First-principles data

With r²SCAN, we obtain for Ag2PbSiTe4 (I-42m, tetragonal) (on the lattice of Ag2CdSiTe4) a min. optical phonon freq. at Γ (imag. as negative) of -32.24 cm-1.
Calculations on Cd2OSe (P3m1, trigonal) (at 1 GPa) with r²SCAN yield a min. optical phonon freq. at Γ (imag. as negative) of 31.78 cm-1.